compound	space group	theory	electronic DOS at the Fermi energy [per eV per atom]
La5MgSn3	P6_3/mcm, no. 193	r2SCAN	0.55
Ca3Mn2Ir2O12	P1	r2SCAN+U	0.17
Ti5Ge3N	P63/mcm	r2SCAN	0.51
Ni7InGe2	I4/mmm, no. 139	r2SCAN	0.40
ScZr3Sb2	I4mm	r2SCAN	0.92
Co5Pd	Cmmm, no. 65	r2SCAN	0.88
FeRuRhSi	F-43m, no. 216	r2SCAN	0.53
La8As3Se4S	R-3m, no. 166	r2SCAN+rVV10	0.36
Y6AgGe2	P-62m, no. 189	r2SCAN	0.44
NiIrTe4	P2/m	r2SCAN+rVV10	0.33
Pa3B2C4	Immm, no. 71	r2SCAN	0.41
Mg5Ir	C2/m, no. 12	r2SCAN	0.30
Pu7AsCl12	R-3, no. 148	r2SCAN+U	0.37
CaTiPt	P4/nmm	r2SCAN	0.81
Sc5CrRu6	Immm	r2SCAN	0.60
CaYNi4P4	P4/mmm, no. 123	r2SCAN	0.36